Simulation summary

amorphous In-Ga-Zn oxide (In:Ga:Zn = 2:1:3), O atom (bonded to 2 In and 1 Ga; 3.70 Å from the defect) at interstitial H (charge -1; as H on metal; nearest metals In at 1.8 Å, Zn at 2.4 Å, Zn at 2.5 Å, In at 2.8 Å and Zn at 3.0 Å) / DFT (r2SCAN) (remark: such values missed their lab check; a learned potential made the glass; usually not the lowest form at this charge; the sign means little, as η is near 1) / ¹⁷O quadrupolar coupling constant C_Q 5.16 MHz / quadrupolar asymmetry parameter η_Q 0.96
In-Ga-O in the amorphous phase (In:Ga at. ratio 1:5), O atom (bonded to 1 In and 2 Ga at 1.85 to 2.20 Å), defect-free, quenched sample 7 / LAK on r2SCAN geometries (remark: such values missed their lab check; a learned potential made the glass) / ¹⁷O quadrupolar coupling constant C_Q 4.32 MHz
amorphous Ga-Zn oxide (Ga:Zn = 1:1), O atom (bonded to 2 Ga and 1 Zn; 2.85 Å from the defect) at an O vacancy holding one H (charge +1; as H on metal; the missing O was bonded to 1 Ga and 3 Zn; nearest metals Ga at 1.9 Å, Zn at 2.1 Å, Zn at 2.7 Å, Ga at 2.8 Å and Zn at 3.1 Å) / LAK on r2SCAN geometries (remark: such values missed their lab check; a learned potential made the glass) / ¹⁷O quadrupolar coupling constant C_Q 5.13 MHz
amorphous Ga2O3 (a-Ga2O3), O atom (bonded to 3 Ga; 3.85 Å from the defect) at an O vacancy holding two H (charge 0; as two H on metals; the missing O was bonded to 3 Ga; nearest metals Ga at 1.8 Å, Ga at 1.9 Å, Ga at 2.0 Å, Ga at 2.8 Å and Ga at 3.2 Å) / HSE06 on r2SCAN geometries (remark: such values missed their lab check; a learned potential made the glass) / ¹⁷O quadrupolar coupling constant C_Q 4.64 MHz
In-Zn-O in the amorphous phase (In:Zn at. ratio 5:1), O atom (bonded to 3 In and 1 Zn; to 3 In without the defect; 3.05 Å from the defect) at an O vacancy (charge 0; the missing O was bonded to 4 In; nearest metals In at 1.9 Å, In at 2.3 Å, In at 2.5 Å, In at 2.7 Å and Zn at 3.1 Å) / HSE06 on r2SCAN geometries (remark: such values missed their lab check; a learned potential made the glass; it may ionize in a larger cell) / ¹⁷O quadrupolar coupling constant C_Q -3.08 MHz
Ga-Zn-O in the amorphous phase (Ga:Zn at. ratio 1:2), O atom (bonded to 4 Zn; 3.81 Å from the defect) at interstitial H (charge +1; as a hydroxyl; nearest metals Zn at 2.3 Å, Zn at 2.5 Å, Ga at 2.6 Å, Zn at 2.8 Å and Zn at 2.9 Å) / HSE06 on r2SCAN geometries (remark: such values missed their lab check; a learned potential made the glass) / ¹⁷O quadrupolar coupling constant C_Q 3.90 MHz
In-Zn-O in the amorphous phase (In:Zn at. ratio 1:2), O atom (bonded to 3 In and 1 Zn; 2.86 Å from the defect) at interstitial H (charge +1; as a hydroxyl; nearest metals Zn at 2.3 Å, Zn at 2.4 Å, Zn at 2.6 Å, Zn at 2.6 Å and Zn at 2.6 Å) / HSE06 on r2SCAN geometries (remark: such values missed their lab check; a learned potential made the glass; the sign means little, as η is near 1) / ¹⁷O quadrupolar coupling constant C_Q -2.45 MHz
Ga-Zn-O in the amorphous phase (Ga:Zn at. ratio 5:1), O atom (bonded to 3 Ga at 1.82 to 2.00 Å), defect-free, quenched sample 3 / LAK on r2SCAN geometries (remark: such values missed their lab check; a learned potential made the glass) / ¹⁷O quadrupolar coupling constant C_Q 3.30 MHz